First-principles data

With optB88-vdW//rev-vdW-DF2, we obtain for Ru(EtCp)(dmpd) adsorbed on Ru(0001) precovered with 7.5 NH per nm² (1.59 nm² cell, dmpd: 2,4-dimethylpentadienyl) (remark: the same calculation in rev-vdW-DF2 missed its lab check on clean surfaces; it binds differently on the clean surface) a shift in adsorption energy vs. the clean surface (positive if weaker) of 0.42 eV.

Calculations on N2H4 adsorbed on Mo(110) precovered with 1.7 PhEt per nm² (1.75 nm² cell, PhEt: ethylbenzene) with r2SCAN+rVV10//rev-vdW-DF2 (remark: the same calculation in rev-vdW-DF2 missed its lab check on clean surfaces; the search may have missed a lower arrangement of the layer; the clean surface's cell may differ in width) yield a shift in adsorption energy vs. the clean surface (positive if weaker) of 0.51 eV.